{"compound": "Ga4NSb3", "space_group": "Pmm2", "method": "HSE06", "lowest optical-branch frequency at the BZ center (negative for an imaginary mode) [cm^-1]": -89.57}
{"compound": "Nb2InB2", "space_group": "Cmmm, #65", "method": "PET-MAD-S 1.6 (machine-learned potential)", "lowest optical-branch frequency at the BZ center (negative for an imaginary mode) [cm^-1]": 86.29}
{"compound": "TlK2InCl4", "space_group": "P2/m, #10", "method": "HSE06", "lowest optical-branch frequency at the BZ center (negative for an imaginary mode) [cm^-1]": 26.59}
{"compound": "ordered Ge0.75Si0.25", "space_group": "Pmma, #51", "system": "-3% biaxial strain in the (010) plane", "method": "rVV10", "lowest optical-branch frequency at the BZ center (negative for an imaginary mode) [cm^-1]": 66.50}
{"compound": "epsilon-Cu3Sn", "space_group": "Pmmn, #59", "system": "-3.6% biaxial strain in the (010) plane, other dimensions held", "method": "MACE-MPA-0 (machine-learned potential)", "lowest optical-branch frequency at the BZ center (negative for an imaginary mode) [cm^-1]": 104.2}
{"compound": "Fe2NiRu5", "space_group": "I4/mmm", "method": "r²SCAN", "lowest optical-branch frequency at the BZ center (negative for an imaginary mode) [cm^-1]": 97.91}
{"compound": "AgSeO3", "space_group": "P21/m", "system": "+1.5% biaxial strain in the (001) plane", "method": "r²SCAN", "lowest optical-branch frequency at the BZ center (negative for an imaginary mode) [cm^-1]": -165.8}
{"compound": "WC-type niobium nitride", "system": "-3% uniaxial strain along [11-20], other dimensions held", "method": "HSE06", "lowest optical-branch frequency at the BZ center (negative for an imaginary mode) [cm^-1]": 559.3}
{"compound": "BaMg3O4", "space_group": "Cmmm, #65", "method": "BEEF-vdW", "lowest optical-branch frequency at the BZ center (negative for an imaginary mode) [cm^-1]": -125.0}
{"compound": "Pd5Hf", "space_group": "Cmmm, #65", "method": "PBEsol", "lowest optical-branch frequency at the BZ center (negative for an imaginary mode) [cm^-1]": 115.3}
{"compound": "Hf3NbCN2", "space_group": "I4mm, #107", "method": "PBEsol", "lowest optical-branch frequency at the BZ center (negative for an imaginary mode) [cm^-1]": 132.2, "ρab (phonon-limited, 300 K) [uOhm cm]": 32.10, "ρph(300 K) along c [uOhm cm]": 34.28, "electron-phonon coupling constant λ": 0.415, "electron mean free path at 300 K [nm]": 5.285}
{"compound": "HgZn2Sn2Te5", "space_group": "Imm2", "method": "PBEsol", "lowest optical-branch frequency at the BZ center (negative for an imaginary mode) [cm^-1]": -76.05}
{"compound": "V2CGe", "space_group": "C2/m, #12", "method": "SevenNet-0 (machine-learned potential)", "remark": "doubtful", "lowest optical-branch frequency at the BZ center (negative for an imaginary mode) [cm^-1]": 115.0}
{"compound": "SrCuH3", "space_group": "Cmc2_1, #36", "system": "at 10 GPa", "method": "r²SCAN", "lowest optical-branch frequency at the BZ center (negative for an imaginary mode) [cm^-1]": 117.1, "average high-frequency dielectric constant": 6.171, "directionally averaged long-wavelength refractive index": 2.484}
{"compound": "Co2N (dicobalt nitride)", "space_group": "Pnnm, #58", "system": "+1.8% shear strain between [001] and [100]", "method": "PET-OMAD-S (machine-learned potential)", "lowest optical-branch frequency at the BZ center (negative for an imaginary mode) [cm^-1]": 119.6}
{"compound": "Ba2Co2OSe2F2", "space_group": "I4/mmm, #139", "method": "r²SCAN", "lowest optical-branch frequency at the BZ center (negative for an imaginary mode) [cm^-1]": 75.61}
{"compound": "Mg2Zn3SSe4", "space_group": "R3m", "method": "PBE0", "lowest optical-branch frequency at the BZ center (negative for an imaginary mode) [cm^-1]": 37.51}
{"compound": "Ge5SSeTe3", "space_group": "Cm", "method": "r²SCAN", "lowest optical-branch frequency at the BZ center (negative for an imaginary mode) [cm^-1]": 38.89}
{"compound": "C49 titanium disilicide", "system": "+3% uniaxial strain along [001]", "method": "PET-OMat-S (machine-learned potential)", "lowest optical-branch frequency at the BZ center (negative for an imaginary mode) [cm^-1]": 177.0}
{"compound": "Ti2Ag", "space_group": "I4/mmm, #139", "system": "+1% uniaxial strain along [100]", "method": "EAM (force field)", "lowest optical-branch frequency at the BZ center (negative for an imaginary mode) [cm^-1]": 112.7}
{"compound": "Sc2S3 (scandium(III) sulfide)", "space_group": "R-3c, #167", "method": "PBEsol", "lowest optical-branch frequency at the BZ center (negative for an imaginary mode) [cm^-1]": 106.3, "mean phonon thermal conductivity κph at a temperature of 300 K [W m-1 K-1]": 5.726, "lattice thermal conductivity κ⊥ (normal to c) at 300 K [W m-1 K-1]": 4.971, "lattice thermal conductivity κL along c at 300 K [W m-1 K-1]": 7.235, "κl,avg (300 K, no isotope scattering) [W m-1 K-1]": 5.741}
{"compound": "ilmenite-type LiNbO3", "space_group": "R-3", "system": "+2% biaxial strain in the (11-20) plane", "method": "CHGNet 0.3.0 (machine-learned potential)", "lowest optical-branch frequency at the BZ center (negative for an imaginary mode) [cm^-1]": 72.35}
{"compound": "AuAg", "space_group": "P-6m2, #187", "method": "r²SCAN", "lowest optical-branch frequency at the BZ center (negative for an imaginary mode) [cm^-1]": 109.5}
{"compound": "Ag2CaSnCl6", "space_group": "R3, #146", "method": "PET-MAD-S 1.6 (machine-learned potential)", "lowest optical-branch frequency at the BZ center (negative for an imaginary mode) [cm^-1]": 38.81}